Calculated properties

Formula, Symmetry, System, Theory, Remark, Result, lab value
orthorhombic CaPtO3, Cmcm, -, GGA-PBEsol, -, Debye temperature from elastic wave velocities 445.8 K, -
monoclinic Au2HgSnSSe3, Cm, -, r2SCAN meta-GGA, -, enthalpy of formation -0.17 eV per atom, -
tetragonal uranium diantimonide, P4/nmm, -, HSE06 hybrid DFT, -, enthalpy of formation -0.76 eV per atom, formation enthalpy -176 kJ/mol (298 K)
Ag5Se2Cl, C2/m, +0.8% biaxial strain in the (001) plane, r2SCAN0, -, calculated electronic band gap 2.53 eV, -
monoclinic FePt2Pd6, C2/m, -, PBEsol+DMFT, -, maximum PM-phase persistent d-shell moment 3.040 Bohr magnetons; largest instantaneous d-shell magnetic moment 3.140 Bohr magnetons, -
orthorhombic PtSn4, Ccce, [010]–[001] shear strain: +0.75%, PET-OMat-S (machine-learned potential), -, E(ε) − E(0) 0.097 meV per atom; tangential stress 0.159 GPa, -
Fr2KGaCl6, Fm-3m, -, PET-MAD-S 1.6 (machine-learned potential), -, mean atomic volume 30.8 Å3/atom, -
monoclinic LiFeBr2I2, C2, "(001) biaxial strain, ε = +1.5%", GGA-PBEsol, -, mean atomic volume 34.2 Å3/atom, -
tetragonal MnPt7Si2, I4/mmm, -1% axial strain in the [001] direction, r2SCAN meta-GGA, -, density of states N(E) averaged over approximately E_F ± 0.2 eV 0.402 states/eV per atom; spin polarization around the Fermi energy -5.27 %; maximum local spin moment 4.089 Bohr magnetons, -
monoclinic ordered In0.5Al0.5Te, Cm, +1.5% axial strain in the [100] direction, GGA-PBEsol, -, E(ε) − E(0) 0.896 meV per atom; uniaxial stress (tension positive) 0.708 GPa, -
tetragonal HfZrSiO6, I4mm, -, r2SCAN meta-GGA, -, mean atomic volume 9.9 Å3/atom, -
monoclinic Re3S3SeTe2, Cm, -, HSE06+D3(BJ), -, calculated electronic band gap 0.48 eV, -
rhombohedral lithium scandate, R-3m, -, RPA@r2SCAN, -, enthalpy of formation -3.11 eV per atom, -
InGeP, R3m, -, DFT-LDA, -, density of states N(E) averaged over approximately E_F ± 0.2 eV 0.298 states/eV per atom; mean Fermi velocity ⟨v_F⟩ 8.342 10⁵ m/s, -
orthorhombic CrMoB2, Amm2, -, mBEEF, -, mean atomic volume 9.2 Å3/atom, -
monoclinic Cu2ZnSi2, C2/m, "(001) biaxial strain, ε = +2%", GGA-PBEsol, doubtful, E(ε) − E(0) 4.266 meV per atom, -
hexagonal Sc3C2Ge, P63/mmc, "(11-20) biaxial strain, ε = -0.75%", r2SCAN meta-GGA, -, density of states N(E) averaged over approximately E_F ± 0.4 eV 0.579 states/eV per atom; E(ε) − E(0) 0.632 meV per atom; average in-plane stress (tensile positive) -1.089 GPa, -
cubic ZrAg3, Pm-3m, -, r2SCAN meta-GGA, -, enthalpy of formation 0.22 eV per atom, -
cubic IrNi7, Fm-3m, -, PBEsol+DMFT, "doubtful: differences from other cells or methods may come from unequal k-meshes, smearings or other settings", maximum PM-phase persistent d-shell moment 0.450 Bohr magnetons; QP mass enhancement 1.936, -
KMnCl3, Pm-3m, at 2 GPa, r2SCAN meta-GGA, -, magnetic moment per atom 0.00 μ_B/atom, -
orthorhombic RbLi2BrCl2, Immm, +0.8% axial strain in the [010] direction, HSE06 hybrid DFT, -, calculated minimum vertical band gap 6.093 eV, -
rhombohedral ZnIn4P4Se, R3m, "(0001) biaxial strain, ε = +1.6%", HSE06 hybrid DFT, -, a-axis lattice constant 4.220 angstrom; unit-cell parameter c 50.27 angstrom; density ρ 4.675 g/cm3; average nearest-neighbor distance 2.521 angstrom; minimum distance from Zn to its nearest neighbors 2.337 angstrom; longest Zn–X distance (X = first-shell neighbor) 2.580 angstrom, -
CuCPS, R3m, -, mBEEF, -, enthalpy of formation 0.49 eV per atom, -
trigonal VTi2Si2C5, P3m1, using the NbTi2Si2C5 cell parameters, GGA-PBEsol, -, density of states N(E) averaged over approximately E_F ± 0.2 eV 0.530 states/eV per atom; spin polarization around the Fermi energy 23.23 %; G_H 67.21 GPa; VRH Young's modulus 176.6 GPa; elastic constant C11 295.2 GPa; elastic constant C12 99.43 GPa, -